First-principles data

BiInTe3 (No. 2) | r²SCAN+D3(BJ) | lattice parameter a: 4.389 angstrom | cell length b: 8.660 angstrom | c: 10.89 angstrom
BaUTe4(100) surface (No. 12), 18.4 Å thick film | DFT-PBEsol | mean density of states in a window of roughly ±0.2 eV centred on EF: 1.226 states/eV per atom | spin polarization P close to the Fermi level: 90.86 % | largest atomic spin magnetic moment: 2.167 μB
InAl5P4Sb2 (No. 156) | hybrid DFT (HSE06) (remark: doubtful: the average over energy may be far from the value at the Fermi level itself, and can even change the other way) | mean density of states in a window of roughly ±0.4 eV centred on EF: 0.054 states/eV per atom
Hg4ZnS5 (No. 119) | DFT (LDA) (remark: doubtful: it includes the strain energy of another functional's geometry) | ΔEf: -0.38 eV atom⁻¹
Hf2Pt2GaBi, (110)-cut slab, ~9 Å thick, outermost Bi replaced by Sb | DFT (r2SCAN) | calculated energy gap: 0.00 eV
Cu2Al5 (No. 166) | DFT (r2SCAN) | mean density of states in a window of roughly ±0.4 eV centred on EF: 0.326 states/eV per atom
CrNi2Rh (No. 123) | DFT (r2SCAN) (remark: doubtful) | calculated density: 9.429 g/cm3 | mean nearest-neighbour (NN) spacing: 2.558 angstrom | average bond length from Rh to its 12 closest atoms: 2.569 angstrom | average bond length from Ni to its 12 closest atoms: 2.569 angstrom
Cr3N2(0001) surface (No. 167), 7.1 Å thick film | DFT (r2SCAN) | workfunction: 5.64 eV
PdAu2Sn2Sb2 (C2/m) | PET-OMat-S (machine-learned potential) | bulk modulus: 72 GPa
CdHgSSe (No. 31) | hybrid DFT (HSE06) | volume per atom: 27.4 Å3/atom
Rh2Ir5Pt (No. 21) | hybrid DFT (HSE06) | ΔEf: 0.00 eV atom⁻¹
ZrAuGa, (11-20) film, about 9 Å thick, with Ag for the outermost Au | HSEsol | workfunction: 4.48 eV
PtSeTe (No. 164), point defect Va_{Pt}^{×} (next to 3 Se and 3 Te), 36-atom cell, μi = μi(pure element) | HSE06+D3(BJ) (remark: doubtful: it includes the strain energy of another functional's geometry) | E_f: 2.92 eV
Ag3PSe4 (Pmn21), Ge substituting for Se (site 1 of 3), 1 in 16 | hybrid DFT (HSE06) | ΔE_sub: 1.59 eV
NaGdSe2(11-20) surface (No. 166), 6.2 Å thick film | HSEsol | largest atomic spin magnetic moment: 7.036 μB
GaAlO3 (No. 8), point defect Hg_{Ga} (site 2 of 3), substitution level 1/9 | DFT-PBEsol | total spin moment per cell: 1 μB | largest atomic spin magnetic moment: 0.220 μB